BuSH adsorbed on bare NiAl(110), coverage 1.08 per nm², intact; vdW-DF2; shortest bond from adsorbate S to surface Ni 2.54 Å
EtSH adsorbed on bare NiSi(010), in the setting Pnma, whose b is the shortest axis, coverage 0.89 per nm², intact; vdW-DF2 (remark: the thin slab distorts; the surface is metastable, as it has a lower form; at best metastable, as a reacted form is lower in r2SCAN+rVV10); shortest bond from adsorbate S to surface Ni 2.44 Å